PtSi [P213], on the lattice of CoSi
functional: DFT-PBEsol
density of states N(E) averaged over approximately E_F ± 0.2 eV: 0.242 states/eV per atom

DyCeFe2Si2 [P4mm]
functional: DFT-PBEsol
density of states N(E) averaged over approximately E_F ± 0.2 eV: 1.757 states/eV per atom
spin polarization near E_F: -58.87 %
maximum site-projected spin moment: 4.697 μB